Simulation summary

r²SCAN+rVV10 gives a ferroelectric o-phase (Pca21) Hf0.5Zr0.5O2 (001) layer between two grounded W (110) contacts (8 cation planes thick, ordered alloy, bcc W strained to fit the film, abrupt single-domain model, polarization counted from cubic fluorite, with Hf in place of all the outermost cations at its top interface, polarized toward the top interface, planes counted from the interface that the polarization points away from) (remark: not checked against measurements) an out-of-plane polar displacement of cations relative to anions in cation layer 2 of 0.29 Å, an out-of-plane polar displacement of cations relative to anions in cation layer 3 of 0.30 Å, an out-of-plane polar displacement of cations relative to anions in cation layer 4 of 0.31 Å, an out-of-plane polar displacement of cations relative to anions in cation layer 5 of 0.31 Å, an out-of-plane polar displacement of cations relative to anions in cation layer 6 of 0.32 Å and an out-of-plane polar displacement of cations relative to anions in cation layer 7 of 0.32 Å.